First-principles data

O$_2$Te (space group Ima2, no. 46) by DFT (r2SCAN) → rms displacement at 298 K (Te, a) 0.105 Å, rms displacement at 298 K (Te, b) 0.093 Å, rms displacement at 298 K (Te, c) 0.111 Å, rms displacement at 298 K (O, a) 0.145 Å, rms displacement at 298 K (O, b) 0.154 Å, rms displacement at 298 K (O, c) 0.147 Å
Ag2Al2Se3S (space group C2) by DFT (r2SCAN) → rms displacement at 298 K (Ag, a) 0.180 Å, rms displacement at 298 K (Ag, b) 0.163 Å, rms displacement at 298 K (Ag, c) 0.180 Å, rms displacement at 298 K (Al, a) 0.105 Å, rms displacement at 298 K (Al, b) 0.108 Å, rms displacement at 298 K (Al, c) 0.108 Å
AsHO$_5$Te (space group P2$_1$/c, no. 14) by r2SCAN+rVV10 → rms displacement at 298 K (Te, a) 0.091 Å, rms displacement at 298 K (Te, b) 0.084 Å, rms displacement at 298 K (Te, c) 0.087 Å, rms displacement at 298 K (O, a) 0.123 Å, rms displacement at 298 K (O, b) 0.116 Å, rms displacement at 298 K (O, c) 0.113 Å
BaCuLaO$_4$ (space group I4mm, no. 107) by DFT (r2SCAN) → rms displacement at 298 K (O, c) 0.095 Å, rms displacement at 298 K (O, perpendicular to c) 0.091 Å
B$_4$Ga$_3$O$_{12}$Sr (space group R32, no. 155) by DFT (r2SCAN) → rms displacement at 298 K (Sr, c) 0.084 Å, rms displacement at 298 K (Sr, perpendicular to c) 0.084 Å, rms displacement at 298 K (Ga, c) 0.073 Å, rms displacement at 298 K (Ga, perpendicular to c) 0.067 Å, rms displacement at 298 K (B, c) 0.078 Å, rms displacement at 298 K (B, perpendicular to c) 0.068 Å
CePd2Ge2 (space group I4/mmm, No. 139) by DFT (r2SCAN) → rms displacement at 298 K (Ce, c) 0.089 Å, rms displacement at 298 K (Ce, perpendicular to c) 0.082 Å, rms displacement at 298 K (Pd, c) 0.098 Å, rms displacement at 298 K (Pd, perpendicular to c) 0.114 Å, rms displacement at 298 K (Ge, c) 0.091 Å, rms displacement at 298 K (Ge, perpendicular to c) 0.098 Å
Cu$_2$Se$_3$SiTeZn (space group Cm, no. 8) by DFT (r2SCAN) → rms displacement at 298 K (Cu, a) 0.126 Å, rms displacement at 298 K (Cu, b) 0.127 Å, rms displacement at 298 K (Cu, c) 0.126 Å, rms displacement at 298 K (Zn, a) 0.111 Å, rms displacement at 298 K (Zn, b) 0.119 Å, rms displacement at 298 K (Zn, c) 0.115 Å
BrCuGaI$_3$ (space group P1, no. 1) by r2SCAN+rVV10 → rms displacement at 298 K (Cu, a) 0.172 Å, rms displacement at 298 K (Cu, b) 0.175 Å, rms displacement at 298 K (Cu, c) 0.167 Å, rms displacement at 298 K (Ga, a) 0.140 Å, rms displacement at 298 K (Ga, b) 0.143 Å, rms displacement at 298 K (Ga, c) 0.132 Å
Bi2MnTiO6 (space group R3) by r2SCAN+U → rms displacement at 298 K (Bi, c) 0.083 Å, rms displacement at 298 K (Bi, perpendicular to c) 0.098 Å, rms displacement at 298 K (Mn, c) 0.088 Å, rms displacement at 298 K (Mn, perpendicular to c) 0.091 Å, rms displacement at 298 K (Ti, c) 0.078 Å, rms displacement at 298 K (Ti, perpendicular to c) 0.081 Å
Pt(SO4)2 (space group C2/m) by r2SCAN+rVV10 → rms displacement at 298 K (O, a) 0.124 Å, rms displacement at 298 K (O, b) 0.147 Å, rms displacement at 298 K (O, c) 0.102 Å
N$_3$WY (space group Pm, no. 6) by DFT (r2SCAN) → rms displacement at 298 K (Y, a) 0.069 Å, rms displacement at 298 K (Y, b) 0.062 Å, rms displacement at 298 K (Y, c) 0.070 Å, rms displacement at 298 K (W, a) 0.069 Å, rms displacement at 298 K (W, b) 0.052 Å, rms displacement at 298 K (W, c) 0.060 Å
MoO$_4$Tl$_2$ (space group C2, no. 5) by DFT (r2SCAN) → rms displacement at 298 K (Tl, a) 0.186 Å, rms displacement at 298 K (Tl, b) 0.186 Å, rms displacement at 298 K (Tl, c) 0.177 Å, rms displacement at 298 K (Mo, a) 0.141 Å, rms displacement at 298 K (Mo, b) 0.146 Å, rms displacement at 298 K (Mo, c) 0.139 Å
IO$_6$RbSn (space group P6$_3$22, no. 182) by DFT (r2SCAN) → rms displacement at 298 K (O, c) 0.116 Å, rms displacement at 298 K (O, perpendicular to c) 0.097 Å
CdGa4Sb4S (space group R3m) by r2SCAN+rVV10 → rms displacement at 298 K (S, c) 0.104 Å, rms displacement at 298 K (S, perpendicular to c) 0.113 Å
TlVO2(SO4)·3H2O (space group P21) by DFT (r2SCAN) → rms displacement at 298 K (O, a) 0.125 Å, rms displacement at 298 K (O, b) 0.139 Å, rms displacement at 298 K (O, c) 0.140 Å
Ag$_2$BaS$_3$SeV (space group P1, no. 1) by DFT (r2SCAN) → rms displacement at 298 K (S, a) 0.130 Å, rms displacement at 298 K (S, b) 0.125 Å, rms displacement at 298 K (S, c) 0.133 Å